First-principles data

1. RbCsH₄N₂ in #6: HSE06+BSE lowest direct exciton binding energy 0.917 eV, energy of the first bright exciton 2.491 eV